DFT results

Sn₂AlTaO₆ (space group P4/mmm, #123) / HSE06@PBE / computed band gap 2.36 eV
TiNbCo₄ (space group F4̄3m, #216) / LDA / average volume per atom 11.6 Å³/atom
MnI2, sheet, +2% uniaxial strain along a shortest lattice vector / PBEsol / valence band maximum below the vacuum level 5.47 eV
ordered ZnS₀.₂Se₀.₄Te₀.₄ (space group Imm2, #44), uniaxial strain ∥ [100]: -1.6% / CHGNet 0.3.0 (machine-learned potential) / average volume per atom 25.1 Å³/atom